First-principles data

| Compound | Space group | System | Functional | Remark | Result |
|---|---|---|---|---|---|
| P6_3mc ZnO with a substitutional Bi_Zn concentration of 5.9×10²⁰ cm⁻³ (1.39% of Zn sites) | - | neutral dopants on a regular lattice, r2SCAN cell of the dopant-free crystal, SOC off | TASK on r2SCAN geometries | not checked against measurements | shift of the lowest VBM sublevel (doped − undoped) -0.263 eV; weight of the lowest split VBM level in the spectral function 12 %; doping-induced shift of the second-lowest sublevel of the split valence band edge 0.030 eV; spectral weight (SW) of the second lowest of the levels split from the top of the valence band 84 % |
| amorphous In-Ga-Zn oxide (In:Ga:Zn = 1:3:2) | - | O atom (neighbours Ga at 1.85 Å (which has 4 O), Zn at 2.07 Å (5 O), In at 2.09 Å (5 O); 2.43 Å from the defect) at an O vacancy (charge +2; the missing O was bonded to 1 In and 2 Ga; nearest metals Ga at 2.4 Å, In at 2.5 Å, Ga at 2.5 Å, Zn at 2.9 Å and Zn at 3.3 Å) | LAK on r2SCAN geometries | such values missed their lab check; a learned potential made the glass | ¹⁷O quadrupole coupling C_Q (eQV_zz/h) 4.05 MHz; EFG tensor asymmetry 0.64 |
| HCHO adsorbed on Rh(111) precovered with 1.9 (MeCp) per nm² | - | 1.57 nm² cell | RPBE//rev-vdW-DF2 | the same calculation in rev-vdW-DF2 missed its lab check on clean surfaces | adsorption energy (negative values indicate binding) -0.31 eV |
| F-terminated amorphous HfO₂ (6.7 F nm⁻²) | - | N atom (bonded to N) of intact adsorbed N2O, areal coverage of 0.84 per square nanometer | HSE06 ΔSCF on r2SCAN+rVV10 geometries | not checked against measurements; one small patch, and a learned potential made the glass; the surface is metastable, as it has a lower form; less sure, as electrons probably drifted into a level that the hole pulls down | N 1s binding energy minus that of N bonded to N in gaseous N₂O -0.21 eV |
| α-Al₂O₃ | - | Ca-Zr pair (Ca_Al–Zr_Al), charge +2, spin 1, about C1 symmetry, nucleus: Ca with 6 O at 2.06 to 2.37 Å, part of the defect, 4.08 Å from the atom with the most spin | PBEsol on HSE06 geometries | - | C_Q(⁴³Ca) 4.30 MHz; Voronoi spin population of the atom 0.032 electrons |
| wurtzite GaN | P6₃mc, hexagonal | Sc-H pair (Sc_Ga–Hᵢ), charge -1, atom: N with 3 Ga at 1.90 to 1.95 Å and 1 Sc at 2.08 Å, 2.1 Å from the defect | HSE06 ΔSCF on r2SCAN geometries | such values missed their lab check | N 1s core-level shift relative to the perfect crystal -1.11 eV |
| amorphous In-Ga oxide (In:Ga = 1:1) | - | O atom (bonded to 2 In and 1 Ga; 2.73 Å from the defect) at two interstitial H from a split H2 (charge 0; as one H on metal and a hydroxyl; the metals nearest to either H are In at 1.8 Å, Ga at 2.3 Å, In at 2.7 Å, In at 2.7 Å and In at 2.8 Å) | r²SCAN | such values missed their lab check; a learned potential made the glass; the sign means little, as η is near 1 | ¹⁷O quadrupole coupling C_Q (eQV_zz/h) 4.34 MHz; EFG tensor asymmetry 0.95 |
| free monolayer of h-BN | - | one impact of a neutral 35 eV Ar atom, incident along the normal, aimed at a point 0.1 Å from the highest B atom, on a line that passes 0.10 Å from B at the top and 1.38 Å from N at the top, slab at 0 K, depths below the host's highest atom, negative above it | r2SCAN molecular dynamics | one trajectory, not a mean | instantaneous depth of the bombarding particle 65.9 fs into the trajectory -0.68 angstrom; instantaneous depth of the bombarding particle 107.3 fs into the trajectory -1.22 angstrom; instantaneous depth of the bombarding particle 134.6 fs into the trajectory -1.84 angstrom |